Formula, System, Theory, Remark, Result
surface reaction SiClN(C(CH3)(NCH(CH3)2))(CH(CH3)2)(ads) → SiN(C(CH3)(NCH(CH3)2))(CH(CH3)2)(ads) + Cl(ads) on CoSi2(110) with Co/Si termination, -, rev-vdW-DF2, not checked against measurements, reaction energy (each species adsorbed separately) -0.55 eV
SiF2CH3* → CH3* + SiF2* step on the Ni/Si-terminated NiSi(010) slab (bulk axes ordered b < a < c), -, r²SCAN+rVV10//rev-vdW-DF2, not checked against measurements, reaction energy (each species adsorbed separately) -0.52 eV
"hydroxylated m-ZrO2(-111) (2.3 terminal OH, 2.3 bridging OH, 2.3 H2O per nm²)", "etch step *Zr + *OH + HF(g) + NH3(g) → *Zr-F + H2O(g) + NH3(g) (HF turning OH into H2O, with NH3 as the proton's relay), 1.33 nm² supercell", RPBE//r²SCAN+rVV10, not checked against measurements; the product is barely a minimum, "reaction energy (from the separated reactants to the adsorbed products, before desorption) -1.13 eV"
"Ti5Si3(0001), Si/Ti-terminated: cyclo[CCCCHCHCH]* → cyclo[CCCCCHCH]* + H*", -, r²SCAN+rVV10//rev-vdW-DF2, "not checked against measurements; run without spin, with rev-vdW-DF2's change with spin added; the program warned about an electronic state", reaction energy (each species adsorbed separately) 0.27 eV
reaction Al(N(CH3)2)* → Al* + N(CH3)2* on Al/Rh-terminated RhAl(110) precovered with 15.8 Al per nm², 1.01 nm² surface supercell, r²SCAN+rVV10//rev-vdW-DF2, this method puts whole depositions too far uphill; the surface itself rearranges, reaction energy (each species adsorbed separately) 0.53 eV
non-crystalline CaMgSi2O6, "reaction Mg-O + NH3 → Mg-NH2 + H-O of one molecule with one Mg-O bond, one representative 1.99 Å Mg–O bond, attacked Mg bonded to 5 O, leaving O bonded to 1 Si, 1 Mg and 1 Ca at 101° and 114° to the bond", rev-vdW-DF2 on r²SCAN+rVV10 geometries, the same calculation in r2SCAN+rVV10 missed its lab check on reaction energies; a learned potential made the glass; other bonds change too; the search is unsure in glasses with a metal; the product is barely a minimum, "reaction energy (from the free gas and the empty glass, negative if favourable) 2.01 eV"
"amorphous Si2N2O with 1.7 NH2, 3.4 OH and 3.4 NH per nm²", "etch step (*N)(*O)2Si(NH2) + HCl(g) → (*O)2SiCl(NH2) + *NH (HCl breaking the Si-N back bond), at the Si that starts bonded to O at 1.63, O at 1.64, N at 1.71 and N at 1.72 Å, whose 1.72 Å bond breaks, 1.18 nm² cell", HSE06-D3(BJ)//r²SCAN+rVV10, "not checked against measurements; one patch of a glass that a learned potential made; one site of one small amorphous model; the surface is metastable, as it has a lower form", "reaction energy (from the separated reactants to the product, at the best site found) -0.05 eV"
Ta(110) with 0.8 Br per nm² on its terrace, "etch step *TaBr + *Br → TaBr2(g) (the Ta is an adatom, and takes Br from the terrace), 1.23 nm² cell", rev-vdW-DF2//r²SCAN+rVV10, not checked against measurements; its electronic state is in doubt, "reaction energy (to the adsorbed products, before desorption) 0.25 eV"
"Al(111) surface, no adsorbates or surface termination groups", "reaction Cl* + AlMe2* → AlMe2Cl (ligand's removal by a reducing agent's fragment; following AlMe2Cl → AlMe2* + Cl*; the grafted Al is bonded to two Al of the surface), surface cell area 1.10 nm²", RPBE//r²SCAN+rVV10, not checked against measurements, "reaction energy (to the separated products) -0.23 eV; reaction energy (to the adsorbed products, before desorption) -0.31 eV; desorption energy of the gaseous product 0.09 eV"
COOH* → COH* + O* on Ir(100), -, r²SCAN+rVV10//rev-vdW-DF2, not checked against measurements, reaction energy (each species adsorbed separately) 0.19 eV
non-crystalline As2Se3, "reaction Se-Se + H2 → Se-H + H-Se of one molecule with one Se-Se bond, avg. over 3 typical bond sites", r²SCAN+rVV10, this method missed its lab check on reaction energies; a learned potential made the glass; many such bonds gave no path, "reaction energy (from the free gas and the empty glass, negative if favourable) 0.13 eV"
the reaction RhCl(PF3)* → Rh(PF3)* + Cl* on Rh(100), -, rev-vdW-DF2, this method puts whole depositions too far uphill; a ligand is bound by another atom than usual, reaction energy (each species adsorbed separately) -0.22 eV
adsorbate-free Si0.5Ge0.5(100)-p(2×2) (buckled dimers), "etch step (*Ge)(*GeF)(*Si)SiF → the surface without it + SiF2(g) (SiF2 leaving, with its neighbour's F; once the site has reacted with 1 F2), 1.22 nm² supercell", rev-vdW-DF2//r²SCAN+rVV10, not checked against measurements; for the first to leave a perfect terrace; it's only for a move to another site; one random arrangement of the alloy, "reaction energy (to the adsorbed products, before desorption) 2.08 eV"
reaction H2* → 2 H* on Al-terminated θ-CuAl2(001) precovered with 4.8 N(CH3)2 per nm², 1.46 nm² surface supercell, rev-vdW-DF2, not checked against measurements; the surface itself rearranges; the search may have missed a lower arrangement of the layer, reaction energy (each species adsorbed separately) 0.02 eV
the reaction Hf(NH2)(Cp)* + H* → Hf(NH2)* + CpH* on Hf/N-terminated HfN(100), -, RPBE//rev-vdW-DF2, this method puts whole depositions too far uphill, reaction energy (each species adsorbed separately) 2.16 eV
"bare tetragonal SrTiO3(001), TiO2-ended", "etch step *TiF3 + HF(g) → *TiF3-F + H (on 1 O), where F is shared with Ti, Sr and Sr (HF splitting its H-F bond; once the site has reacted with 3 HF), 1.21 nm² cell", rev-vdW-DF2//r²SCAN+rVV10, not checked against measurements; other bonds change too; the product isn't quite the equation's, reaction energy (from the separated reactants to the product) -1.43 eV
OH-functionalized amorphous InGaZnO4 (6.9 groups/nm²), "reaction O-H* + GaCl3 → O-GaCl2* + HCl (first ligand exchange), 1.16 nm² surface cell", rev-vdW-DF2//r²SCAN+rVV10, not checked against measurements; one patch of a glass that a learned potential made, "reaction energy (from the separated reactants to the separated products) -0.71 eV; reaction energy (from the separated reactants to the separated products, at the best site found) -0.83 eV; reaction energy (from the separated reactants to the adsorbed products, before desorption) -1.07 eV; desorption energy of the gaseous product 0.37 eV"
silicon (100)-(2×1) with a single fluorine on each dimer atom, "etch step F(g) → F (on its neighbour Si), with the surface's Si-Si parted (the first reaction of F• near the Ge-Si back bond of (*Si)2(*SiF)GeF; Ge in place of the reacting Si atom), surface unit cell of 1.18 nm²", HSE06-D3(BJ)//r²SCAN+rVV10 with a CCSD(T) cluster correction, not checked against measurements, reaction energy (from the separated reactants to the product) -3.16 eV
reaction AlH(acac)* → Al(acac)* + H* on Al-terminated Ni2Al3(10-11), acac: acetylacetonate, r²SCAN+rVV10//rev-vdW-DF2, this method puts whole depositions too far uphill, reaction energy (each species adsorbed separately) 0.41 eV
"Mo(NH)F4_ads + H_ads → Mo(NH)F3_ads + HF_ads on Mo2N(001) (β phase, Mo/N-terminated)", -, optB88-vdW//rev-vdW-DF2, this method puts whole depositions too far uphill, reaction energy (each species adsorbed separately) 1.02 eV
ethylcyclopentadienyl elimination from surface-bound Al(N(CH3)2)2(EtCp) to Al(N(CH3)2)2* + EtCp* on the Al/Ru-terminated (110) surface of RuAl, -, optB88-vdW//rev-vdW-DF2, "this method puts whole depositions too far uphill; an adsorbate's ring lies on the surface, and has nearly left its metal", reaction energy (each species adsorbed separately) 0.19 eV
Ge(111) terminated with one F per outermost Ge atom, "etch step (*Ge)2GeF2 + Br2(g) → (*Ge)GeBrF2 + *GeBr (Br2 breaking the Ge-Ge back bond; once the site has reacted with 1 F2), surface unit cell of 1.25 nm²", HSE06-D3(BJ)//r²SCAN+rVV10, not checked against measurements; an adsorbed atom starts beneath the surface; other bonds change too, "reaction energy (from the separated reactants to the product, at the best site found) -0.87 eV"
Si3H8(ads) → SiH3SiH2(ads) + SiH3(ads) on the Si-terminated (10-12) surface of NbSi2 at a CH3O precoverage of 7.8 nm⁻², 1.53 nm² surface supercell, optB88-vdW//rev-vdW-DF2, "not checked against measurements; the surface itself rearranges; an adsorbed state may be short-lived; it may split as it lands; the layer rearranges into a higher form than its reference, and a lower one may exist", reaction energy (each species adsorbed separately) 1.14 eV
the reaction Sc(Me-amd)Cp2* → Sc(Me-amd)(Cp)* + (Cp)* on Sc/Si-terminated ScSi(010) (axes c < a < b), "Me-amd: N,N'-dimethylacetamidinate", rev-vdW-DF2, "this method puts whole depositions too far uphill; an adsorbate's ring lies on the surface, and has nearly left its metal", reaction energy (each species adsorbed separately) -0.71 eV
"hydroxylated (-111) surface of monoclinic HfO2, bearing 2.3 terminal and 2.3 bridging OH groups per square nanometre", "reaction O-H* + WF6 → O-WF5* + HF (first ligand exchange), surface cell area 1.31 nm²", r²SCAN+rVV10, not checked against measurements; a surface atom is also pulled from its site; other bonds change too, reaction energy (from the separated reactants to the separated products) -2.16 eV
reaction cyclo[C(CH3)(SiCl2)CHCHCHCH]* → cyclo[C(CH3)(SiCl)CHCHCHCH]* + Cl* on Si-terminated ZrSi2(021) (axes c < a < b), -, RPBE//rev-vdW-DF2, not checked against measurements, reaction energy (each species adsorbed separately) -0.63 eV
"hydroxylated α-Al2O3(0001), with 15.3 bridging OH per nm²", "reaction O-AlMeCl* + O → O-AlCl(CH2)* + OH (hydrogen abstraction by a radical; following O-H* + AlMe2Cl → O-AlMeCl* + CH4; the grafted Al is bonded to one O and two OH of the surface), 1.37 nm² cell", RPBE//r²SCAN+rVV10, not checked against measurements, "reaction energy (from the separated reactants to the separated products) -0.33 eV; reaction energy (from the separated reactants to the adsorbed products, before desorption) -0.71 eV; desorption energy of the gaseous product 0.39 eV"
(0001) surface of LaF3, "ligand transfer F* + AlCl(CH3)2 → Cl* + AlF(CH3)2, which hands Cl to a top La atom (originally bonded to 9 F; already with 1 Cl in place of as many F), surface unit cell of 1.33 nm²", rev-vdW-DF2//r²SCAN+rVV10, not checked against measurements; other bonds change too; the ligand ends on another atom, reaction energy (from the most strongly bound state found to the separated products) 1.64 eV
the reaction SiH4* + I* → SiH3* + HI* on Si-terminated hexagonal MoSi2(10-11), -, r²SCAN+rVV10//rev-vdW-DF2, not checked against measurements; the surface itself rearranges, reaction energy (each species adsorbed separately) 0.69 eV
non-crystalline Nb2O5, "reaction Nb-O + H2 → Nb-H + H-O of one molecule with one Nb-O bond, for one 3.99 Å Nb–O bond chosen for its low-energy transition state, attacked Nb coordinated by 6 O, leaving O by 2 Nb, Nb–O–Nb angles 55° and 167° to that bond", rev-vdW-DF2 on r²SCAN+rVV10 geometries, the same calculation in r2SCAN+rVV10 missed its lab check on reaction energies; a learned potential made the glass; other bonds change too; the search is unsure in glasses with a metal; reducing the cations instead may be far more favourable; the attacked bond doesn't fully break; counted from a lower form of the glass, "reaction energy (from the free gas and the empty glass, negative if favourable) 0.41 eV"
otherwise hydrogen-covered AlN(0001) surface, "reaction SiH3* + H* → SiH4(g) (recombinative desorption) at two neighbouring top atoms (Al-SiH3 and Al-H), fractional H surface coverage 0.75, slab supercell with 1.00 nm² surface area per side", HSE06-D3(BJ)//r²SCAN+rVV10, not checked against measurements, reaction energy (to the separated products) 3.37 eV
"CH3CH2I(a) → CH3CHI(a) + H(a) on Ru(0001) precovered with 1.3 2,4-dimethylpentadienyl/nm²", "1.59 nm² cell, dmpd: 2,4-dimethylpentadienyl", rev-vdW-DF2, not checked against measurements, reaction energy (each species adsorbed separately) 0.00 eV